{"formula": "single F atom inserted into amorphous Mo2C", "case": "ensemble average over cells, strongest binding site half occupied when equilibrated with ideal F2 gas", "xc": "PBEsol on rescaled r2SCAN geometries", "remark": "not checked against measurements; a site's energy may be too low, if the glass itself settled; a most stable site has a host atom moved to another place, and a lower one may have been missed; a learned potential made the glass", "log10 of the gas pressure in bar (25 °C)": -46.7, "log10 of the gas pressure in bar (100 °C)": -35.5, "log10 of the gas pressure in bar (400 °C)": -15.9}
{"formula": "single S atom inserted into amorphous Ta36Si14N50", "case": "cell-averaged, most favourable site 50 % filled, coexisting with ideal triplet S2 gas", "xc": "r2SCAN meta-GGA", "remark": "not checked against measurements; a most stable site has a host atom moved to another place, and a lower one may have been missed; a cell of the glass isn't fully settled; a learned potential made the glass", "log10 of the gas pressure in bar (25 °C)": -50.3, "log10 of the gas pressure in bar (100 °C)": -38.2, "log10 of the gas pressure in bar (400 °C)": -16.7}
{"formula": "an extra O atom in amorphous Ti35Si22N43", "case": "mean over cells, most stable site half filled in equilibrium with ideal triplet O2 gas", "xc": "RPBE on rescaled r2SCAN geometries", "remark": "not checked against measurements; a most stable site has a host atom moved to another place, and a lower one may have been missed; a site's energy may be too low, if the glass itself settled; a cell of the glass isn't fully settled; a learned potential made the glass", "log10 of the gas pressure in bar (25 °C)": -118.0, "log10 of the gas pressure in bar (100 °C)": -92.4, "log10 of the gas pressure in bar (400 °C)": -47.0}
{"formula": "an extra S atom in amorphous Ru50Ta50", "case": "mean over cells, most stable site half filled in equilibrium with ideal triplet S2 gas", "xc": "RPBE on rescaled r2SCAN geometries", "remark": "not checked against measurements; a learned potential made the glass", "log10 of the gas pressure in bar (25 °C)": -39.8, "log10 of the gas pressure in bar (100 °C)": -29.7, "log10 of the gas pressure in bar (400 °C)": -12.1}
{"formula": "single S atom inserted into amorphous Ti42Si8N50", "case": "cell-averaged, most favourable site 50 % filled, coexisting with ideal triplet S2 gas", "xc": "RPBE on rescaled r2SCAN geometries", "remark": "not checked against measurements; the glass itself settled at a site, which makes this unsure; a most stable site has a host atom moved to another place, and a lower one may have been missed; a cell of the glass isn't fully settled; a site's energy may be too low, if the glass itself settled; a learned potential made the glass", "log10 of the gas pressure in bar (25 °C)": -61.0, "log10 of the gas pressure in bar (100 °C)": -46.8, "log10 of the gas pressure in bar (400 °C)": -21.6}
{"formula": "single F atom inserted into amorphous W36Si14N50", "case": "ensemble average over cells, strongest binding site half occupied when equilibrated with ideal F2 gas", "xc": "r2SCAN meta-GGA", "remark": "not checked against measurements; the glass itself settled at a site, which makes this unsure; a most stable site has a host atom moved to another place, and a lower one may have been missed; a cell of the glass isn't fully settled; a learned potential made the glass", "log10 of the gas pressure in bar (25 °C)": -136.9, "log10 of the gas pressure in bar (100 °C)": -107.6, "log10 of the gas pressure in bar (400 °C)": -55.8}
{"formula": "single O atom inserted into amorphous NbN", "case": "cell-averaged, most favourable site 50 % filled, coexisting with ideal triplet O2 gas", "xc": "RPBE on rescaled r2SCAN geometries", "remark": "not checked against measurements; a most stable site has a host atom moved to another place, and a lower one may have been missed; a cell of the glass isn't fully settled; a learned potential made the glass", "log10 of the gas pressure in bar (25 °C)": -104.1, "log10 of the gas pressure in bar (100 °C)": -81.3, "log10 of the gas pressure in bar (400 °C)": -41.0}
{"formula": "an extra O atom in amorphous TaC", "case": "mean over cells, most stable site half filled in equilibrium with ideal triplet O2 gas", "xc": "r2SCAN meta-GGA", "remark": "not checked against measurements; the glass itself settled at a site, which makes this unsure; a most stable site has a host atom moved to another place, and a lower one may have been missed; a site's energy may be too low, if the glass itself settled; a learned potential made the glass", "log10 of the gas pressure in bar (25 °C)": -126.6, "log10 of the gas pressure in bar (100 °C)": -99.3, "log10 of the gas pressure in bar (400 °C)": -51.0}